Calculated properties

Formula & Theory & Volume added by the dopant [Å³] & Energy left once the dopant is taken out [eV] & Volume change left once the dopant is taken out, in size [Å³] \\
\hline
amorphous Ti0.50Si0.50 contact on Si (wide sample 9) with As in place of the Si atom at site 1 in the film (adjacent to 2 Ti and 2 Si) & DFT-r2SCAN & 1.06 & 0.0025 & 0.89 \\
S_Si in the amorphous layer of the a-Ti0.50(Si,Ge)0.50/Si0.5Ge0.5 contact (wide sample 6, site 1, neighbors: 3 Ge + 1 Si) & DFT-r2SCAN & 6.61 & 0.00036 & 0.22 \\
B_Ge at the a-Ti0.50(Si,Ge)0.50/Si0.5Ge0.5 contact (plane 5, site 3, 1 Ge + 3 Si neighbours, sample 4) & DFT-r2SCAN & -14.7 & 0.0010 & 0.64 \\
antimony interstitial at site 1 (1 Ti, 4 Ge and 5 Si neighbours) in an amorphous Ti0.50(Si,Ge)0.50 contact layer on Si0.5Ge0.5 (sample 14) & DFT-r2SCAN & 36.3 & 0.00015 & 0.072 \\
Si/amorphous Ti0.50Si0.50 interface (sample 7) with Al in place of Si at site 3 of layer 2 (neighboring atoms: 1 Ti and 4 Si) & DFT-r2SCAN & 0.803 & 0.00078 & 0.10 \\
S for Si in plane 2 (site 3, with 3 Ti and 3 Si as neighbours) at a contact of amorphous Ti0.50Si0.50 on Si, sample 11 & DFT-r2SCAN & 3.36 & 0.00075 & 0.061 \\
wide sample 1 of the contact of amorphous Ti0.50Si0.50 on silicon with Si replaced by Se at plane 5, site 8 (4 Si neighbours) & DFT-r2SCAN & 1.80 & 0.00049 & 0.26 \\
Sn_Ge in the amorphous layer of the a-Ti0.33(Si,Ge)0.67/Si0.5Ge0.5 contact (sample 2, site 1, neighbors: 1 Ti + 4 Ge) & DFT-r2SCAN & 4.89 & -0.0012 & 0.21 \\